Calculated properties

low-density amorphous InGaZnO4 (5.53 g/cm³), Ga atom (bonded to 4 O; 3.74 Å from the defect) at an O vacancy holding one H (charge +1; as H on metal; the missing O was bonded to 1 In, 1 Ga and 1 Zn; nearest metals Ga at 1.7 Å, Zn at 2.0 Å, In at 2.3 Å, Ga at 2.8 Å and Ga at 3.3 Å); HSE06 on r2SCAN geometries (remark: such values missed their lab check; a learned potential made the glass; includes a lasting rearrangement of the glass); gallium-71 quadrupolar coupling C_Q: 19.1 MHz
glassy Ga2O3, Ga atom (bonded to 4 O; 3.67 Å from the defect) at an O vacancy holding one H (charge +1; as H on metal; the missing O was bonded to 4 Ga; nearest metals Ga at 1.8 Å, Ga at 2.1 Å, Ga at 2.2 Å, Ga at 2.3 Å and Ga at 3.4 Å); LAK on r2SCAN geometries (remark: such values missed their lab check; a learned potential made the glass); gallium-71 quadrupolar coupling C_Q: 16.1 MHz